{"compound": "cubic scandium(III) oxide", "method": "r2SCAN", "remark": "doubtful: it includes the strain energy of another functional's geometry", "formation energy [eV atom⁻¹]": -3.89, "measured": "formation enthalpy -455.4 kcal/mol (298 K)"}
{"compound": "NbMn2Ni", "space_group": "R-3m", "method": "PBE", "formation energy [eV atom⁻¹]": 0.04}